Simulation summary

Crystal & Space group & Case & Functional & Result \\
\hline
trigonal SiGe & No. 156 & under biaxial strain of +1.5% in the (0001) plane & Tersoff (force field) & energy relative to the unstrained structure 5.855 meV/atom; average in-plane stress (tensile positive) 2.875 GPa \\
Cs2SeF2Br2Cl2 & Fmmm & - & rMS-RPBEl & atomic volume 37.8 Å³/atom \\
ZnHg2S3 & Cc & - & PET-OMat-S (machine-learned potential) & E$_{form}$ -0.35 eV atom⁻¹ \\
Al7As2Sb5 & R3m & -1% uniaxial strain along [11-20] & HSE & lowest zone-center optical phonon frequency (negative if imaginary) 33.26 cm-1 \\